| Formula | Space group | Case | Theory | Remark | Result |
|---|---|---|---|---|---|
| CaNbO3 | Pnma | (001) surface, 10.9 Å film | HSE06 hybrid DFT | doubtful: it includes the strain energy of another functional's geometry | surface energy per unit area 1.22 J/m2 |
| tetragonal La$_2$ScTe$_2$S$_2$ | I4/mmm | $\mathrm{N_{i}}^{0}$ defect, 35 atoms per supercell, pure elements as reference | HSE06 hybrid DFT | doubtful: it includes the strain energy of another functional's geometry | ΔE$_f$ -2.39 eV |
| hexagonal Sr$_6$RhGa$_2$ | P-62m | - | GGA-PBEsol | without LO-TO splitting | top zone-centre optical mode 146 cm^-1 |
| hexagonal Zr$_2$Co$_3$Al(10-10) surface | P6$_3$/mmc | 4.4 Å slab | PBEsol+SOC | doubtful: it includes the strain energy of another functional's geometry | surface energy per unit area 2.49 J/m2 |
| CaLa2Zn3 | P4/mmm | neutral Zn-on-La antisite, 24-atom cell, from the pure elements | PET-OMat-S (machine-learned potential) | - | ΔE$_f$ 0.93 eV |
| IrCoNi2Al4 | I4mm | (100) surface, 8.0 Å film | r2SCAN meta-GGA | - | E$_{vac}$ − E$_F$ 4.97 eV |
| hexagonal Mn$_2$Co$_2$SiGe(11-20) surface | P-6m2 | 6.0 Å slab | GGA-PBEsol | - | E$_{vac}$ − E$_F$ 4.83 eV |
| rhombohedral Mn$_2$Cr$_3$GaS$_8$ | R-3m | $\mathrm{V_{Cr}}^{0}$ defect, 28 atoms per supercell, pure elements as reference | MACE-MPA-0 (machine-learned potential) | - | ΔE$_f$ 2.53 eV |
| Hf3ZrS8 | R-3m | - | N12-SX | - | calculated bandgap 1.90 eV |
| Cd5ZnSe6 | P3m1 | neutral Se vacancy (site 5 of 6), 36-atom cell, from the pure elements | GGA-PBEsol | - | ΔE$_f$ 2.75 eV |
| rock salt HfN | - | $\mathrm{Al_{Hf}}$ defect, sublattice concentration 1/16 | MVS | - | mean density of states in a window of roughly ±0.4 eV centred on E$_F$ 0.265 states/eV per atom |
| Pt2NiCu3 | I41/amd | - | GGA-PBEsol | - | enthalpy of formation -0.08 eV per atom |